Computed values

We ran PBE on PdAg2 [Immm] and found that its atomic volume is 16.8 Å3/atom. When the (0001) surface of α-quartz SiO2 [P3121] (5.5 Å film) is calculated with LDA, the E_vac − E_VBM is 8.57 eV. In experiments on SiO2 (amorphous), the ionisation energy is 9.4 eV. We ran HSE06 on the (010) surface of In3AsSb2 [Imm2] (13.5 Å film) and found that its electron affinity is 3.94 eV. When a neutral Al-on-Ga antisite (site 1 of 3) in InGa3Al2N6 [Cm] (24-atom cell, from the pure elements) is calculated with LDA (remark: doubtful: it includes the strain energy of another functional's geometry), the ΔE_f is -1.70 eV. We ran AM05 on a 2D sheet of CdTiBrCl5 and found that its enthalpy of formation is -1.36 eV/atom. We ran LDA on the (0001) facet of 4H-Ge (d_slab = 20.0 Å, hydrogen termination) and found that its electron affinity is 3.49 eV. When the (100) facet of WTiSi2 [No. 44] (9.3 Å thick) is calculated with PBEsol, the electronic DOS in a window of about ±0.2 eV centered on the Fermi energy is 0.532 states/eV per atom. When S substituting for Se in Ni2TlSe2 [I4/mmm] (1 in 10) is calculated with revTPSS, the electronic DOS in a window of about ±0.4 eV centered on the Fermi energy is 0.973 states/eV per atom. When the point defect N_O (next to 3 Al and 1 Mg) in MgZnAl4O8 [No. 216] (3.12% N doping) is calculated with HSE06@PBE, the theoretical widest DOS gap near the Fermi level E_F is 3.429 eV, the theoretical occupied-unoccupied gap is 2.196 eV, the net spin magnetic moment per cell is 1 Bohr magnetons and the maximum spin magnetic moment on a single atom is 0.240 Bohr magnetons. We ran PBE on orthorhombic ZrRuP (remark: doubtful: it includes the strain energy of another functional's geometry) and found that its enthalpy of formation is -1.14 eV/atom. When GaInO3 [No. 148] is calculated with PBE, the a-axis lattice constant is 5.296 Å, the unit-cell parameter c is 14.29 Å, the ρ_calc is 6.673 g cm⁻³, the nearest-neighbor distance averaged over all atoms is 2.009 Å and the average distance from In to its 6 nearest neighbors is 2.219 Å. We ran PBE on Sr2N [No. 166] and found that its electronic DOS in a window of about ±0.2 eV centered on the Fermi energy is 0.322 states/eV per atom and its Fermi velocity averaged over the Fermi surface is 4.662 10⁵ m/s. When Co2Ag [No. 139] is calculated with PBEsol, the compression modulus is 167 GPa. We ran r2SCAN on the point defect Zr_Hf in Cu3Au-type HfIr3 (substituted fraction x = 1/8) and found that its electronic DOS in a window of about ±0.4 eV centered on the Fermi energy is 0.706 states/eV per atom. We ran r²SCAN+D3(BJ) on Sb3GaSe2S2Te2 [No. 8] and found that its average distance from Se to its 3 nearest neighbors is 2.761 Å and its average distance from S to its 3 nearest neighbors is 2.690 Å. When In4SbAs3 [No. 215] is calculated with PBE (remark: doubtful: the k-mesh, or the interpolation on it, may be too coarse), the Debye characteristic temperature from elastic data is 192.7 K.